DFT results

* amorphous InGaZnO4 with one O atom replaced by F, at an O site originally bonded to In at 2.06 Å, Zn at 2.16 Å, In at 2.21 Å, In at 2.24 Å, Fermi level at the conduction band minimum, against ½F2 and ½O2: DFT-r2SCAN (remark: a learned potential made the glass; not checked against measurements; one site in one model) E_form, charge state +1 -1.15 eV
* CH3CC* on Ru(0001): RPBE//rev-vdW-DF2 (remark: the same calculation in rev-vdW-DF2 missed its lab check) formation energy with CH4(g) and H2(g) as reference states 3.24 eV
* CHOH* on Mo(111): RPBE//rev-vdW-DF2 (remark: the same calculation in rev-vdW-DF2 missed its lab check) ΔEf (vs. CH4(g), H2O(g), H2(g)) 1.76 eV